formula	space group	functional	remark	highest optical phonon frequency at Γ [cm^-1]
PSe2TeY4	P2/m, no. 10	MACE-MPA-0 (machine-learned potential)	without LO-TO splitting	286
Nb2Ni5Al intermetallic	Pmmm, no. 47	PET-OMat-S (machine-learned potential)	doubtful: it relaxed to a cell whose proportions differ from the given one's by over 8%; without LO-TO splitting	341